DFT results

When Ni2In3 (P-3m1) (-0.8% uniaxial strain along [11-20]) is calculated with LDA (VWN), the theoretical VBM–CBM gap is 0.0 eV.